F2La2OSe (R-3m)
functional: SevenNet-l3i5 (machine-learned potential)
G_VRH: 40.46 GPa
E_VRH: 105.4 GPa
elastic modulus C11: 153.2 GPa
elastic modulus C12: 73.16 GPa
elastic modulus C13: 51.83 GPa
elastic modulus C33: 141.2 GPa

OY4 (Pm-3m)
functional: r2SCAN
lowest optical phonon frequency at Γ (imaginary shown as negative): 137.4 1/cm

LuSbSnTe4 (R3m)
functional: rVV10
cell volume per atom: 34 A^3/atom

Ca2AgInSe4 (I-42m)
functional: PBEsol
remark: doubtful
directional harmonic mean hole mass ⟨1/m_h*⟩⁻¹: 3.981 m0

zinc selenide (ZnSe) (P42/mnm)
functional: vdW-DF3-opt2
maximum zone-centre vibrational frequency of the computational cell: 227.4 1/cm

Ag2Zr (I4/mmm), same cell size and shape as YAg2
functional: r2SCAN
mean nearest-neighbour distance: 3.015 angstrom
⟨d_NN⟩ (Zr site, 10-fold coordination): 3.059 angstrom

In2N4ScY (Pm)
functional: HSE06
lowest optical phonon frequency at Γ (imaginary shown as negative): 91.26 1/cm

FeO3Ru (Amm2)
functional: PBEsol
remark: not the ground state
heat of formation: -0.9 eV atom⁻¹

AuCuSnZr (Pmmm)
functional: PBEsol
heat of formation: -0.4 eV atom⁻¹

RuIrGe2 (Pmc21)
functional: r2SCAN+rVV10
heat of formation: -0.3 eV atom⁻¹

Nb2Cu3 (Immm)
functional: SevenNet-0 (machine-learned potential)
G_VRH: 25.56 GPa
E_VRH: 72.59 GPa
Poisson's ratio (Hill): 0.420
longitudinal sound speed in the polycrystalline material: 4.649 km s⁻¹
polycrystalline transverse sound velocity: 1.729 km s⁻¹
elastic Debye temperature θ_D: 238.9 K

CsF6RbSe (P3m1)
functional: PBEsol
heat of formation: -2.3 eV atom⁻¹

CdLi2Se2SnTe2 (C2), same cell size and shape as Li2CdGeSe2Te2
functional: DD-RSH-CAM
computed min. direct gap: 2.237 eV

BeCdSi2Bi4 (I-4)
functional: PBEsol
bulk elastic modulus: 46 GPa

Ag2RuZr (I4/mmm)
functional: PBEsol
elastic modulus C13: 113.8 GPa
elastic modulus C33: 220.5 GPa
elastic modulus C44: 81.94 GPa
direction-averaged Drude plasma frequency: 3.288 eV
intraband plasma frequency ω_p (E ∥ ab): 2.944 eV
ω_p ∥ c: 3.887 eV

kesterite copper zinc germanium sulfide (I-4), under biaxial strain of +3% in the (110) plane
functional: rev-vdW-DF2
ΔE vs. the undeformed cell: 14.25 meV/atom
avg. in-plane stress (+ = tension): 3.836 GPa